DFT results

Q: What does DFT (PBEsol) give for BaInSn4 in No. 191?
A: The crystallographic density Dx is 6.92 g/cm^3 and the N(EF) is 0.47 per eV per atom.

Q: What does DFT (r2SCAN) give for AuBiAs6P8 in Pnma?
A: The crystallographic density Dx is 4.65 g/cm^3, the E_compound − E_competing phases is 15 meV atom⁻¹ and the atomization energy per atom is 3.15 eV/atom.

Q: What does r2SCAN+rVV10 give for Cs2NaAsI6 in No. 225?
A: The crystallographic density Dx is 4.50 g/cm^3, the E_compound − E_competing phases is 48 meV atom⁻¹ and the atomization energy per atom is 2.54 eV/atom.

Q: What does DFT (r2SCAN) give for RaPt2O4 in Pnma?
A: The crystallographic density Dx is 9.81 g/cm^3, the E_compound − E_competing phases is 40 meV atom⁻¹ and the atomization energy per atom is 4.75 eV/atom.

Q: What does DFT (r2SCAN) give for HfNbWMo3 in No. 99?
A: The crystallographic density Dx is 12.21 g/cm^3, the E_compound − E_competing phases is 46 meV atom⁻¹, the atomization energy per atom is 6.37 eV/atom and the N(EF) is 0.51 per eV per atom.

Q: What does r2SCAN+rVV10 give for LiBeN in No. 129?
A: The crystallographic density Dx is 2.36 g/cm^3 and the atomization energy per atom is 4.46 eV/atom.

Task: estimate the DFT (r2SCAN) result for IrSiAs3 in P21.
Answer: crystallographic density Dx 7.99 g/cm^3, E_compound − E_competing phases 111 meV atom⁻¹ and atomization energy per atom 4.39 eV/atom

Task: estimate the DFT (r2SCAN) result for Cs6W2MoO12 in No. 15.
Answer: crystallographic density Dx 5.17 g/cm^3, E_compound − E_competing phases 12 meV atom⁻¹ and atomization energy per atom 5.18 eV/atom

Task: estimate the DFT (r2SCAN) result for YScGe2 in Amm2.
Answer: crystallographic density Dx 5.52 g/cm^3, E_compound − E_competing phases 32 meV atom⁻¹, atomization energy per atom 4.88 eV/atom and N(EF) 0.47 per eV per atom

Q: What does r2SCAN+rVV10 give for Rb2PdC2 in No. 60?
A: The crystallographic density Dx is 3.86 g/cm^3 and the atomization energy per atom is 4.32 eV/atom.

Task: estimate the r2SCAN+D4 result for HgNbO3 in No. 162.
Answer: crystallographic density Dx 6.26 g/cm^3 and E_compound − E_competing phases 84 meV atom⁻¹

Q: What does DFT (r2SCAN) give for SiAsH in No. 156?
A: The crystallographic density Dx is 2.80 g/cm^3, the E_compound − E_competing phases is 36 meV atom⁻¹ and the atomization energy per atom is 3.34 eV/atom.

Q: What does DFT (r2SCAN) give for Tl2Te3 (dithallium tritelluride) in No. 15?
A: The crystallographic density Dx is 7.55 g/cm^3, the E_compound − E_competing phases is -6 meV atom⁻¹ and the atomization energy per atom is 2.43 eV/atom.
In the lab, Tl2Te3 (monoclinic, Cc) shows a density of 7.988 g/cm³ (X-ray density, X-ray diffraction).

Q: What does r2SCAN+rVV10 give for GeIBr in No. 62?
A: The crystallographic density Dx is 4.77 g/cm^3 and the atomization energy per atom is 2.74 eV/atom.

Q: What does r2SCAN+D4 give for LiCd2BrCl4 in No. 156?
A: The crystallographic density Dx is 3.79 g/cm^3 and the E_compound − E_competing phases is 31 meV atom⁻¹.

Task: estimate the DFT (r2SCAN) result for Ag2BeSiO4 in C222.
Answer: crystallographic density Dx 5.60 g/cm^3, E_compound − E_competing phases 82 meV atom⁻¹ and atomization energy per atom 5.06 eV/atom

Q: What does r2SCAN+rVV10 give for PTeO4F in No. 46?
A: The crystallographic density Dx is 4.07 g/cm^3, the E_compound − E_competing phases is 47 meV atom⁻¹ and the atomization energy per atom is 4.54 eV/atom.

Task: estimate the DFT (r2SCAN) result for LaAuAl in No. 109.
Answer: crystallographic density Dx 8.02 g/cm^3, atomization energy per atom 4.42 eV/atom and N(EF) 0.97 per eV per atom

Task: estimate the r2SCAN+rVV10 result for Rb2SnBr2Cl2 in No. 139.
Answer: crystallographic density Dx 3.37 g/cm^3, E_compound − E_competing phases 54 meV atom⁻¹ and atomization energy per atom 3.18 eV/atom

Q: What does r2SCAN+rVV10 give for LaAuCd in No. 189?
A: The crystallographic density Dx is 10.02 g/cm^3, the E_compound − E_competing phases is -49 meV atom⁻¹, the atomization energy per atom is 3.84 eV/atom and the N(EF) is 0.80 per eV per atom.

Q: What does r2SCAN+rVV10 give for MgH2 (magnesium dihydride) in No. 60?
A: The crystallographic density Dx is 1.47 g/cm^3, the E_compound − E_competing phases is 22 meV atom⁻¹ and the atomization energy per atom is 2.42 eV/atom.
Experimentally, MgH2 (P42/mnm) has a cohesive energy of 2.27 eV per atom. Experimentally, MgH2 (tetragonal, P42/mnm) has a density of 1.45 g/cm³ (298 K).

Task: estimate the DFT (PBEsol) result for Ta2BeGe2 in No. 127.
Answer: crystallographic density Dx 11.31 g/cm^3 and N(EF) 0.49 per eV per atom

Task: estimate the r2SCAN+rVV10 result for ZrIBr in No. 187.
Answer: crystallographic density Dx 5.90 g/cm^3 and atomization energy per atom 4.21 eV/atom

Task: estimate the r2SCAN+rVV10 result for PbIn2S4 in Fd-3m.
Answer: crystallographic density Dx 5.19 g/cm^3, E_compound − E_competing phases 105 meV atom⁻¹ and atomization energy per atom 3.62 eV/atom
As measured, PbIn2S4 (monoclinic) has a density of 5.23 g/cm³ (calculated from X-ray cell).

Q: What does DFT (r2SCAN) give for NaSi2N3 in No. 36?
A: The crystallographic density Dx is 3.18 g/cm^3, the E_compound − E_competing phases is -132 meV atom⁻¹ and the atomization energy per atom is 5.35 eV/atom.

Q: What does DFT (r2SCAN) give for Cu6SnWSe8 in No. 216?
A: The crystallographic density Dx is 6.07 g/cm^3, the E_compound − E_competing phases is -25 meV atom⁻¹ and the atomization energy per atom is 3.80 eV/atom.

Task: estimate the r2SCAN+rVV10 result for In2Bi in No. 194.
Answer: crystallographic density Dx 8.58 g/cm^3, E_compound − E_competing phases 48 meV atom⁻¹, atomization energy per atom 2.59 eV/atom and N(EF) 0.42 per eV per atom

Task: estimate the r2SCAN+rVV10 result for TiOBr2 in Imm2.
Answer: crystallographic density Dx 4.24 g/cm^3, E_compound − E_competing phases 98 meV atom⁻¹ and atomization energy per atom 4.69 eV/atom
Experimentally, TiOBr2 (phase not stated) has a density of 3.42 g/cm³ (293 K).

Q: What does r2SCAN+rVV10 give for LiMnSb in No. 186?
A: The crystallographic density Dx is 4.81 g/cm^3, the E_compound − E_competing phases is 73 meV atom⁻¹ and the atomization energy per atom is 3.02 eV/atom.

Task: estimate the r2SCAN+rVV10 result for KGeIF2 in No. 11.
Answer: crystallographic density Dx 3.53 g/cm^3, E_compound − E_competing phases 84 meV atom⁻¹ and atomization energy per atom 3.68 eV/atom

Q: What does DFT (r2SCAN) give for Zr2Co in No. 140?
A: The crystallographic density Dx is 7.18 g/cm^3, the E_compound − E_competing phases is 46 meV atom⁻¹, the atomization energy per atom is 5.54 eV/atom and the N(EF) is 0.85 per eV per atom.

Q: What does DFT (r2SCAN) give for K2Tl2SiTe4 in No. 15?
A: The crystallographic density Dx is 4.69 g/cm^3, the E_compound − E_competing phases is 24 meV atom⁻¹ and the atomization energy per atom is 2.82 eV/atom.